First-principles data

PBEsol run on TaMo2 [Fd-3m], lattice parameters set to TaCr2 values finished: K_0 = 531 GPa
LDA run on Fe2Co5Ni [I4/mmm] finished: K_0 = 224 GPa
MACE-MPA-0 (machine-learned potential) run on Pb4HfZr3S12 [Pm] finished: K_0 = 30 GPa
PET-OMat-S (machine-learned potential) run on Sc9In2GaN3 [P-3m1] finished: K_0 = 106 GPa
MACE-MPA-0 (machine-learned potential) run on Ge4Sn2STe5 [P3m1] finished: K_0 = 29 GPa
PBEsol run on Zr2VMnGe2 [P-4m2] (remark: doubtful) finished: K_0 = 149 GPa
PET-OMat-S (machine-learned potential) run on Fe4Pt3Co [C2/m] finished: K_0 = 156 GPa
r²SCAN run on Sc2RhCu [Fm-3m] finished: K_0 = 121 GPa
HSE06 run on Sc3Cu2Li [P4/mmm], lattice parameters set to Sc3Cu2Zn values finished: K_0 = 69 GPa
PET-OMat-S (machine-learned potential) run on TaTi2W3Al2 [C2] finished: K_0 = 177 GPa
MACE-MPA-0 (machine-learned potential) run on LuYO4 [Cm] finished: K_0 = 160 GPa
Stillinger-Weber (force field) run on Zn3HgSSe3 [Pm] finished: K_0 = 71 GPa